crystal; system; functional; remark; result
MFM capacitor at V = 0 (film: Pca21 Hf0.5Zr0.5O2 (001), both electrodes: Mo (110)); 8 cation planes thick, ordered alloy, bcc Mo strained to fit the film, abrupt single-domain model, polarization counted from cubic fluorite, with 1/6 O removed for each outermost cation at its top interface, at the bottom electrode; LDA on r2SCAN+rVV10 geometries; "the same calculation in r2SCAN+rVV10 missed its lab check; includes any change in the interface's bonding"; switching-induced shift of the electron injection barrier (P away from minus toward the electrode) 0.05 eV
metal-ferroelectric-metal stack of (001)-oriented Pca2_1 Hf0.5Zr0.5O2 and Si-terminated CoSi2(001) at zero bias; 8 cation planes thick, ordered alloy, fluorite-type CoSi2 strained to fit the film, abrupt single-domain model, polarization counted from cubic fluorite, with 1/2 O added and 1/2 H added for each outermost cation at its top interface, at the top electrode; r2SCAN+rVV10; "this method missed its lab check; the electrode is strained by up to 5.1%; an electrode reconstructed; electrons in the film probably pin an interface's barrier; includes any change in the interface's bonding"; switching-induced shift of the electron injection barrier (P away from minus toward the electrode) 2.06 eV
MFM capacitor at V = 0 (film: Pca21 HfO2 (001), both electrodes: W (110)); 8 cation planes thick, bcc W strained to fit the film, abrupt single-domain model, polarization counted from cubic fluorite, with 1 O removed for each outermost cation at its top interface, at the bottom electrode; PBEsol on r2SCAN+rVV10 geometries; "the same calculation in r2SCAN+rVV10 missed its lab check; includes any change in the interface's bonding"; switching-induced shift of the electron injection barrier (P away from minus toward the electrode) -0.68 eV
short-circuited Ti(0001)/wurtzite ZnO(0001)/Ti(0001) capacitor; 8 cation planes thick, hcp Ti strained to fit the film, single domain; PBEsol on r2SCAN+rVV10 geometries; "the same calculation in r2SCAN+rVV10 missed its lab check; an electrode reconstructed; an interface reacted; carriers spilled into the film in r2SCAN+rVV10, so barriers and fields reflect a pinned band edge, not the interface; includes any change in the interface's bonding"; switching-induced shift of the electron injection barrier (P away from minus toward the electrode) -0.49 eV
MFM capacitor at V = 0 (film: Pca21 HfO2 (001), both electrodes: ZrB2 (0001) with B termination); 8 cation planes thick, AlB2-type ZrB2 strained to fit the film, abrupt single-domain model, polarization counted from cubic fluorite; PBEsol with a finer k-mesh on r2SCAN+rVV10 geometries; "the same calculation in r2SCAN+rVV10 missed its lab check; includes any change in the interface's bonding"; switching-induced shift of the electron injection barrier (P away from minus toward the electrode) -1.08 eV
a shorted capacitor of polar (Pca21) HfO2 (111) between Ru(0001) electrodes; 6 cation planes thick, hcp Ru strained to fit the film, abrupt single-domain model, polarization counted from cubic fluorite, with 1 O removed for each outermost cation at its top interface, at the bottom electrode; TASK on r2SCAN+rVV10 geometries; "the same calculation in r2SCAN+rVV10 missed its lab check; includes any change in the interface's bonding"; switching-induced shift of the electron injection barrier (P away from minus toward the electrode) -0.35 eV
a shorted capacitor of polar (Pca21) ZrO2 (001) between RhAl(110) electrodes; 8 cation planes thick, CsCl-type RhAl strained to fit the film, abrupt single-domain model, polarization counted from cubic fluorite; RPBE on r2SCAN+rVV10 geometries; "the same calculation in r2SCAN+rVV10 missed its lab check; includes any change in the interface's bonding"; switching-induced shift of the electron injection barrier (P away from minus toward the electrode) -0.50 eV
wurtzite Al0.67Sc0.33N(0001) film sandwiched between Ti-terminated TiN(111) electrodes under short-circuit conditions; 8 cation planes thick, ordered alloy with zigzag chains of the rarer cation, rock-salt TiN strained to fit the film, single domain, with Ga in place of all the outermost cations at its top interface, at the bottom electrode; r2SCAN+rVV10; "this method missed its lab check; the electrode is strained by up to 5.6%; an interface reacted; carriers spilled into the film in r2SCAN+rVV10, so barriers and fields reflect a pinned band edge, not the interface; includes any change in the interface's bonding"; "switching-induced shift of the electron injection barrier (P away from minus toward the electrode) -1.36 eV; screening length λ_eff -0.052 Å"
shorted capacitor of polar (Pca21) Hf0.5Zr0.5O2 (001) on Ti-ended TiN(111) and under Ta(110); 8 cation planes thick, ordered alloy, rock-salt TiN and bcc Ta strained to fit the film, abrupt single-domain model, polarization counted from cubic fluorite, at the top electrode; r2SCAN+rVV10; "this method missed its lab check; includes any change in the interface's bonding"; "switching-induced shift of the electron injection barrier (P away from minus toward the electrode) -0.67 eV; screening length λ_eff -0.054 Å"
a shorted capacitor of tetragonal (P4mm) PbZr0.5Ti0.5O3 (001) between Ni(001) electrodes; 17 cation planes thick, ending in (Zr,Ti)O2, ordered alloy, fcc Ni strained to fit the film, abrupt single-domain model; PBEsol on r2SCAN+rVV10 geometries; "the same calculation in r2SCAN+rVV10 missed its lab check; carriers spilled into the film in r2SCAN+rVV10, so barriers and fields reflect a pinned band edge, not the interface; includes any change in the interface's bonding"; switching-induced shift of the electron injection barrier (P away from minus toward the electrode) 1.43 eV
MFM capacitor at V = 0 (film: Pca21 ZrO2 (111), both electrodes: Ru (0001)); 6 cation planes thick, hcp Ru strained to fit the film, abrupt single-domain model, polarization counted from cubic fluorite, with 1/2 O added and 1/2 H added for each outermost cation at its top interface, at the bottom electrode; TASK on r2SCAN+rVV10 geometries; "the same calculation in r2SCAN+rVV10 missed its lab check; includes any change in the interface's bonding"; switching-induced shift of the electron injection barrier (P away from minus toward the electrode) -0.21 eV
a shorted capacitor of wurtzite Al0.67Sc0.33N (0001) between Mo(110) electrodes; 8 cation planes thick, ordered alloy with zigzag chains of the rarer cation, bcc Mo strained to fit the film, abrupt single-domain model, with 1/3 N removed and 1/3 O added for each outermost cation at its top interface, at the top electrode; PBEsol with a finer k-mesh on r2SCAN+rVV10 geometries; "the same calculation in r2SCAN+rVV10 missed its lab check; includes any change in the interface's bonding"; switching-induced shift of the electron injection barrier (P away from minus toward the electrode) 0.19 eV